Simulation summary

Q: What does HSEsol give for tetragonal Rb₂MgCdAs₂ [P-4m2] (on the lattice of K2MgCdAs2)?
A: The calculated direct gap E_g,dir is 1.390 eV.

Task: estimate the vdW-DF3-opt1 result for rhombohedral ScAuS₂ [R-3m].
Answer: hole effective mass m_h* harmonically averaged over directions 0.396 m_0

Task: estimate the PET-OMat-S (machine-learned potential) result for cubic LiZrIrSi [F-43m].
Answer: formation energy per atom -0.82 eV atom⁻¹

Q: What does Stillinger-Weber (force field) give for rhombohedral Zn₅S₃SeTe [R3m] (+1.5% biaxial strain in the (10-10) plane)?
A: The lowest Γ-point phonon frequency excluding acoustic modes (imaginary reported as negative) is 41.78 1/cm.

Q: What does TPSS give for tetragonal Ca₂VO₄ [I4/mmm] (on the lattice of Sr2VO4)?
A: The net magnetization is 0.14 μ_B/atom.

Task: estimate the MACE-MPA-0 (machine-learned potential) result for hexagonal TiMg₂ [P6/mmm].
Answer: lowest Γ-point phonon frequency excluding acoustic modes (imaginary reported as negative) -32.71 1/cm

Q: What does HSE06 hybrid DFT give for monoclinic MgAuZn [Pm]?
A: The average DOS within approximately ±0.2 eV of the Fermi level is 0.257 states/eV per atom.

Task: estimate the rev-vdW-DF2 result for monoclinic AlBN₂ [Pm] (-0.75% biaxial strain in the (100) plane).
Answer: atomic volume 9.5 Å³ per atom

Task: estimate the GGA-PBEsol result for monoclinic Cd₂Mg₄SOTe₄ [C2].
Answer: shear sound speed (polycrystalline) 1.660 km s⁻¹ and Debye temperature from elastic constants 185.2 K

Q: What does GGA-PBEsol give for cubic Cu₃BiS₄ [P-43m]?
A: The formation energy per atom is -0.24 eV atom⁻¹.

Task: estimate the r2SCAN meta-GGA result for Ta2W3C5 [Amm2].
Answer: cell parameter a 2.848 Å, length of lattice vector b 14.82 Å, unit cell dimension c 5.129 Å, mass per unit volume 14.94 g cm⁻³ and average nearest-neighbor distance 2.211 Å

Task: estimate the HSE06 hybrid DFT result for tetragonal YIn₂AlN₄ [I-4].
Answer: calculated band gap E_g 2.24 eV

Measurements on SnPt3 (Pm-3m) find a = 3.99 Å (cP4).
Q: What does r2SCAN meta-GGA give for L12 SnPt₃ [Pm-3m]?
A: The cell parameter a is 4.030 Å, the mass per unit volume is 17.86 g cm⁻³, the average nearest-neighbor distance is 2.849 Å and the mean nearest-neighbour (NN) distance of tin for a coordination number of 12 is 2.849 Å.

Task: estimate the HSE06 hybrid DFT result for orthorhombic HfTaCoNi [Amm2].
Answer: calculated band gap E_g 0.00 eV

Q: What does PET-MAD-S 1.6+D3(BJ) (machine-learned potential) give for monoclinic HfZrSnS₆ [Cm] (+2% biaxial strain in the (001) plane, other dimensions held)?
A: The E_strain is 8.578 meV per atom and the average in-plane stress (σ_xx + σ_yy)/2 (tensile > 0) is 2.955 GPa.

Task: estimate the GGA-PBEsol result for CsRbLi2Te2 [P4mm].
Answer: static dielectric constant 8.8

Q: What does GGA-PBEsol give for MoPt4 [I4/m]?
A: The bulk modulus B_0 is 298 GPa.

Q: What does HISS give for VSn2S5Se [P3m1]?
A: The largest on-site spin moment is 1.878 μ_B.

Q: What does MACE-MPA-0 (machine-learned potential) give for VFe2 [I4/mmm]?
A: The lowest Γ-point phonon frequency excluding acoustic modes (imaginary reported as negative) is 156.8 1/cm.

Q: What does GGA-PBEsol give for orthorhombic BaAg₃Sn [Fmm2]?
A: The calculated band gap E_g is 0.00 eV.

Q: What does r2SCAN meta-GGA give for monoclinic RbNaMgO₂ [C2/c] (-1.5% biaxial strain in the (001) plane) (remark: without LO-TO splitting)?
A: The highest phonon wavenumber at q = 0 (without LO–TO splitting) is 589 1/cm.

Task: estimate the HSE06 hybrid DFT result for LaAs2 [P21/c].
Answer: calculated band gap E_g 0.39 eV

Q: What does r2SCAN+D3(BJ)-ATM give for orthorhombic Hf₃TaN₄ [Pmm2] (+2.25% uniaxial strain along [100], other dimensions held)?
A: The average DOS within approximately ±0.2 eV of the Fermi level is 0.307 states/eV per atom, the E_strain is 10.03 meV per atom and the longitudinal stress in uniaxial tension (+) or compression (−) is 12.27 GPa.

Task: estimate the MACE-MPA-0 (machine-learned potential) result for TaNiSi [F-43m] (-1% biaxial strain in the (001) plane) (remark: without LO-TO splitting).
Answer: highest phonon wavenumber at q = 0 (without LO–TO splitting) 319 1/cm

Q: What does optB88-vdW give for monoclinic TaGaSeCl₄ [C2]?
A: The atomic volume is 25.7 Å³ per atom.

Q: What does r2SCAN meta-GGA give for orthorhombic Al₂In₂PAsSb₂ [Fmm2] (remark: doubtful)?
A: The electron effective mass m* is 0.10 m_0.

Task: estimate the GGA-PBEsol result for monoclinic SrCa₃Sn₂O₈ [Pm] (remark: without LO-TO splitting).
Answer: highest phonon wavenumber at q = 0 (without LO–TO splitting) 594 1/cm

Task: estimate the MS1 result for K2HgSiS4 [I-42m].
Answer: electron effective mass m* 0.28 m_0

Task: estimate the GGA-PBEsol result for triclinic calcium pyroarsenate [P-1].
Answer: lowest Γ-point phonon frequency excluding acoustic modes (imaginary reported as negative) 63.53 1/cm, average electronic part of the relative permittivity 3.380 and long-wavelength index of refraction (isotropic average) 1.838

Q: What does r2SCAN meta-GGA give for tetragonal NaCuHgSnSe₄ [I-4]?
A: The atomic volume is 27.4 Å³ per atom.

Q: What does HSE06+D3 give for cubic argon [Pm-3n] (at 6 GPa) (remark: doubtful: two programs disagree under rVV10)?
A: The lowest Γ-point phonon frequency excluding acoustic modes (imaginary reported as negative) is 66.86 1/cm.

Q: What does BEEF-vdW give for cubic In₃Ga [Pm-3m]?
A: The atomic volume is 26.5 Å³ per atom.